r²SCAN predicts that the 189Os Mössbauer spectrum of RaCuOsO5 [C2/c] has a quadrupole coupling (Os) of -7.53 mm/s, a field gradient Vzz (Os) of -10.6 ×10²¹ V/m² and a field gradient's asymmetry (Os) of 0.66.